When Sb on Ga's site in GaAl3P4 [P-43m] (an ordered alloy) is calculated with DD-RSH-CAM, the maximum stable charge state is 2 e.
When the point defect Sc_Ga in monoclinic GaAl7N8 [Cm] (atomically ordered alloy) is calculated with r2SCAN with HSE06 band edges, the maximum stable charge state is 1 e and the lowest stable charge state is 0.00 e.
We ran DD-RSH-CAM on the point defect Ir_Cd in wurtzite cadmium selenide [P63mc] (remark: a charge may not be stable) and found that its maximum stable charge state is 2 e.
We ran HSE06 on the point defect Ru_Al in magnesium aluminate spinel [Fd-3m] (remark: a further charge may be stable) and found that its maximum stable charge state is 2 e and its lowest stable charge state is -1 e.